{"formula": "α-cristobalite SiO2(101) with 4.9 F per nm²", "case": "etch step (*O)3SiF + CH3F(g) → (*O)2SiF2 + *OCH3 (CH3F breaking the Si-O back bond), 1.63 nm² cell", "xc": "transition-state theory on r2SCAN+rVV10", "remark": "this method missed its lab check on barriers", "base-10 logarithm of the reaction rate in s⁻¹ per unoccupied site, starting from the gaseous reactant at 1 Torr and 25 °C": -37.8, "base-10 logarithm of the reaction rate in s⁻¹ per unoccupied site, starting from the gaseous reactant at 1 Torr and 250 °C": -20.4, "base-10 logarithm of the reaction rate in s⁻¹ per unoccupied site, starting from the gaseous reactant at 1 Torr and 600 °C": -10.9, "log10 of the rate constant in s⁻¹ for reaction from the adsorbed state at 25 °C": -33.0, "log10 of the rate constant in s⁻¹ for reaction from the adsorbed state at 250 °C": -13.8, "log10 of the rate constant in s⁻¹ for reaction from the adsorbed state at 600 °C": -3.5}
{"formula": "H-terminated Si(110)", "case": "reaction SiHCl3(g) + H* → SiHCl2* + HCl(g) (exchange with a surface group; the two bonds swap partners) at a surface Si atom, 1.25 nm² cell", "xc": "transition-state theory on RPBE//r2SCAN+rVV10", "remark": "not checked against measurements", "log₁₀ of the rate of crossing the barrier from the gas, per free site, in s⁻¹, at p = 1 Torr and T = 400 °C": -20.4, "log₁₀ of the rate of crossing the barrier from the gas, per free site, in s⁻¹, at p = 1 Torr and T = 600 °C": -15.2, "log₁₀ of the rate of crossing the barrier from the gas, per free site, in s⁻¹, at p = 1 Torr and T = 800 °C": -11.9, "log₁₀ of the rate of crossing the barrier from the gas, per free site, in s⁻¹, at p = 1 Torr and T = 1000 °C": -9.6}